First-principles data

Calculations on Al₅FeMn₄ (space group P4/mmm) with PBEsol+SOC yield a calculated band gap of 0.0 eV.

Calculations on Pd₃PtFe₄ (space group P4/mmm) (constrained to the Fe₄CoPd₃ lattice) with HSE yield a calculated band gap of 0.0 eV.

Calculations on Pb₂Si₇C (space group R3m) (constrained to the Sn₂Si₇C lattice) with HSE yield a calculated band gap of 0.0 eV.

With HSE12, we obtain for TiSn₂S₃Te₃ (space group P3m1) (constrained to the Sn₂ZrS₃Te₃ lattice) a calculated band gap of 0.0 eV.

With HSE, we obtain for Cs2Ca2AsSb (space group P4mm) a calculated band gap of 2.4 eV.

With HISS, we obtain for Ni₉FeTi₂ (space group P4/mmm) a calculated band gap of 0.0 eV.

With HSE, we obtain for GaTi₃C (space group Pm-3m) (-3% biaxial strain parallel to (001)) a calculated band gap of 0.0 eV.

With r²SCANh, we obtain for YAgPo₂ (space group R-3m) a calculated band gap of 1.4 eV.

Calculations on AlRbS₂ (space group P4₂/m) with r²SCAN yield a calculated band gap of 3.6 eV.

Calculations on Ta2SnO6 (space group C2/m) (-1.6% biaxial strain in the (001) plane) with GGA-PBEsol yield a calculated band gap of 2.1 eV.

Calculations on Ta₂Nb₂S₅Se₃ (space group P3m1) (3 GPa) with rev-vdW-DF2 yield a calculated band gap of 0.0 eV.

With B3PW91, we obtain for AgCuBa₂Sb₂ (space group P-6m2) (+2% [11-20] uniaxial strain, lateral dimensions fixed) a calculated band gap of 0.8 eV.

With r²SCAN, we obtain for BaSb₃ (space group P2₁/c) (-3.6% biaxial strain parallel to (001)) a calculated band gap of 0.7 eV.

Calculations on ZrMgTe₂ (space group P6₃/mmc) with HSE yield a calculated band gap of 0.5 eV.

With LDA, we obtain for AlFe₃SiGe (space group P4/mmm) a calculated band gap of 0.0 eV.

With HSE, we obtain for Al₅Co₄Mo (space group P4/mmm) (-2.4% biaxial strain parallel to (001)) a calculated band gap of 0.0 eV.